Q: What does PBEsol give for ordered NaBr$_{0.75}$Cl$_{0.25}$ [Pm$\bar{3}$m, #221] (under biaxial strain of +1% in the (001) plane)?
A: The hole mass (harmonic mean over directions) is 1.018 m_e, the energy relative to the unstrained cell is 0.335 meV/atom and the mean in-plane stress, positive in tension is 0.506 GPa.

Task: estimate the PBEsol result for an isolated sheet of niobium tungsten sulfide (NbWS$_{4}$).
Answer: density of states within about 0.2 eV of the Fermi level 0.431 states/eV per atom

Task: estimate the PBEsol result for manganese platinum telluride (Mn$_{3}$PtTe$_{4}$) [C2/m, #12] (nonmagnetic calculation) (remark: doubtful).
Answer: energy relative to the ferromagnetic start 357.7 meV per Mn atom

Q: What does rev-vdW-DF2 give for lead magnesium selenide (PbMgSe$_{2}$) [R3m, #160]?
A: The volume is 29.1 Å³ per atom.

Q: What does PBEsol give for Ti$_{2}$VCN$_{2}$ [C2, #5] (Imm2 ordered phase)?
A: The density of states within about 0.4 eV of the Fermi level is 0.458 states/eV per atom and the energy relative to the Immm order is -1.948 meV/atom.

Task: estimate the GFN1-xTB (tight binding) result for AlP [P-6m2].
Answer: bulk modulus 80 GPa
In the lab, AlP (F-43m) shows a bulk modulus of 95 GPa.

Task: estimate the WC result for rock-salt AgBr [Fm-3m].
Answer: electron effective mass 0.18 electron masses
In the lab, AgBr (Fm-3m) shows an electron mass of 0.288 m_e (rocksalt, polaron mass, cyclotron resonance).

Task: estimate the PET-OMAD-S (machine-learned potential) result for Al$_{3}$PAs$_{2}$ [Cm, #8].
Answer: formation energy -0.47 eV per atom